First-principles data

[HISS] MgCdZn₂S₄ [No. 8]: calculated band gap = 3.58 eV
[PBEsol] La₂Rh [No. 166], -2.4% biaxial strain in the (0001) plane (remark: without LO-TO splitting): top optical phonon = 131 cm⁻¹
[PET-OMAD-S (machine-learned potential)] Sc₂InGaN₄ [No. 65]: volume = 11.1 Å³ per atom
[r2SCAN+D3(BJ)-ATM] Zn₄InGaO₇ [No. 194]: calculated band gap = 1.54 eV [measured: Zn4InGaO7 (amorphous): optical gap = 2.85 eV (298 K, nominal target composition, film Zn content differs, Tauc plot)]
[r2SCAN-L] Sr2TeH2 [I4/mmm] (remark: doubtful): mean electron mass = 0.43 electron masses
[PBEsol] RbNaHgF₆ [No. 149] (remark: doubtful: the cell is unstable against strain in DFT): elastic constant C13 = 14.68 GPa, elastic constant C33 = 22.11 GPa, elastic constant C44 = 10.32 GPa, shear modulus (Hill average) = 6.68 GPa, Young's modulus (Hill average) = 18.09 GPa, Poisson's ratio (Hill average) = 0.355
[HSE06] cesium platinide (Cs₂Pt) [No. 225]: calculated smallest direct gap = 2.244 eV
[PET-MAD-S 1.6 (machine-learned potential)] rhombohedral Ba₂BiTaO₆, at 15 GPa: volume = 14.3 Å³ per atom
[PBEsol] Al₂NP [No. 31]: lowest optical phonon at the zone centre (negative if imaginary) = 82.21 cm⁻¹
[HSE06+D3] titanium dibromide (TiBr₂) [No. 160]: density = 5.046 g/cm³, mean distance to the nearest neighbour = 2.585 Å, lattice constant a = 3.408 Å, lattice constant c = 20.38 Å, mean distance from the Br site to its 3 nearest neighbours = 2.585 Å [measured: TiBr2 (CdI2 type, P-3m1): density = 4.66 g/cm³ (X-ray diffraction)]
[TM] ScCu₄In [No. 216]: density of states within about 0.2 eV of the Fermi level = 0.109 states/eV per atom
[HSE06] Ag₂MnSnS₄ [No. 121]: mean electron mass = 0.18 electron masses
[PBEsol] Cs2AuAs [Cmcm], -1.5% biaxial strain in the (001) plane: volume = 34.6 Å³ per atom
[r2SCAN+SOC] Mg₂La₂Ag₃AuGa₂ [No. 5]: density of states within about 0.2 eV of the Fermi level = 0.622 states/eV per atom
[r²SCAN] CSi₃ [No. 164] (remark: without LO-TO splitting): top optical phonon = 737 cm⁻¹
[PBEsol+DMFT] NbSn₃S₇Se [No. 156]: calculated band gap = 0.00 eV